First-principles data

MnPtGe (space group P-6m2), (11-20) surface, 10.6 Å film by HSE → electron work function 4.6 eV
CaNi2P4 (space group Fddd), (010) surface, 6.9 Å film by r²SCAN+rVV10 → electron work function 4.0 eV
Ba-Zn compound Ba2Zn, (110)-cut slab, roughly 12 Å in thickness, outermost Ba sites occupied by Ca by GGA-PBEsol → electron work function 3.0 eV
Rh-Pt compound RhPt2, (001)-cut slab, around 12 Å in thickness by LDA → electron work function 5.8 eV
Nb5Ru3 (space group P4/mmm), (110) surface, 4.5 Å film by WC → electron work function 4.0 eV
cubic Mn-Au-Ga compound MnAu2Ga (space group Fm-3m, No. 225), (110) facet, 8.9 Å thick by optPBE-vdW → electron work function 4.8 eV
CaLaSi2 (calcium lanthanum silicide), (001)-cut slab, film thickness ~13 Å, plane indexed on the ordered lattice, Ge replacing the outermost Si atoms by OFR2 → electron work function 3.7 eV
NiSnSb (space group R-3m), (0001) surface, 7.0 Å film by r²SCAN+rVV10 → electron work function 4.5 eV
monoclinic WSnS4 (tungsten tin sulfide) (space group Cm, No. 8), two-dimensional crystal, N = 4 layers by r²SCAN+rVV10 (remark: doubtful: the result may have an error that comes from the set-up or the analysis) → electron work function 6.0 eV
orthorhombic GaIn2Te2Se (space group Imm2, No. 44), (100) facet, 4.2 Å thick by r²SCAN → electron work function 4.9 eV
orthorhombic Hf-Ta-Ni compound Hf3TaNi2 (space group Fmm2, No. 42), (110) facet, 4.4 Å thick by r²SCAN+rVV10 → electron work function 3.9 eV
orthorhombic Ta-Pt compound TaPt (space group Pmma, No. 51), (100) facet, 11.5 Å thick by GGA-PBEsol → electron work function 5.0 eV
Sc2BiO2 (space group I4/mmm), (101) surface, 10.5 Å film by HSE12 (remark: doubtful) → electron work function 2.6 eV
ZrIr2Si (zirconium iridium silicide), (001)-cut slab, film thickness ~10 Å, plane indexed on the ordered lattice, Ni replacing the outermost Ir atoms by MS-PBEl → electron work function 4.0 eV
cubic Pd2AgSb (palladium silver antimonide) (space group Fm-3m, No. 225), (110) facet, 11.4 Å thick by r²SCAN → electron work function 4.6 eV
Ru2IrO6 (ruthenium iridium oxide), (0001)-cut slab, ~8 Å slab cut parallel to the {111} planes of the cubic parent structure by HSE → electron work function 5.5 eV
IrPd3 (space group I4/mmm), (100) surface, 7.8 Å film by HSE → electron work function 5.3 eV
monoclinic La4BBrCl4 (space group C2/m, No. 12), (100) facet, 8.6 Å thick by sX-LDA → electron work function 3.1 eV
tetragonal Ti-Rh-Cu compound TiRhCu2 (space group I4/mmm, No. 139), (100) facet, 5.3 Å thick by GGA-PBEsol → electron work function 4.6 eV
MgHf2Ni4Al (space group P-3m1), (11-20) surface, 10.3 Å film by rMS-RPBEl → electron work function 4.1 eV
tetragonal Ru-Rh-Pt compound RuRh2Pt (space group I-4m2, No. 119), (100) facet, 3.8 Å thick by r²SCAN → electron work function 5.3 eV
tetragonal Ba-Au compound Ba2Au (space group I4/mcm, No. 140), (100) facet, 15.7 Å thick by r²SCAN+rVV10 → electron work function 2.3 eV
Pd8In, (110) film, about 12 Å thick ({100} on the underlying cubic axes), with Cu for the outermost Pd by HSE → electron work function 4.1 eV
tetragonal Nb-V-Ru compound NbVRu2 (space group P4/mmm, No. 123), (110) facet, 8.2 Å thick by MS-B86bl → electron work function 4.5 eV
TaPt2, (001) film, about 10 Å thick, with Ag for the outermost Pt by optB86b-vdW → electron work function 5.1 eV
monoclinic Cr-Pd-Au compound CrPd2Au6 (space group C2/m, No. 12), (001) facet, 12.1 Å thick by r²SCAN (remark: not the ground state) → electron work function 5.1 eV
Hf2ZnC (hafnium zinc carbide), (10-10)-cut slab, film thickness ~8 Å, plane indexed on the ordered lattice, Pb replacing the outermost Zn atoms by HSE → electron work function 3.8 eV
Ba3Au4Cu2 (space group C2/m), (110) surface, 8.5 Å film by GGA-PBEsol → electron work function 2.9 eV
TiMo3 (space group Fm-3m), (110) surface, 4.4 Å film by LDA → electron work function 4.9 eV
SrAu6Ge (space group R-3m), (11-20) surface, 13.7 Å film by HSE → electron work function 4.7 eV
Sc2HfGa, (110) film, about 9 Å thick (on the ordered crystal's own axes), with Al for the outermost Ga by HSE → electron work function 3.7 eV
orthorhombic Pt-Cu-Zn compound PtCu5Zn6 (space group Immm, No. 71), (001) facet, 5.7 Å thick by HSE → electron work function 4.3 eV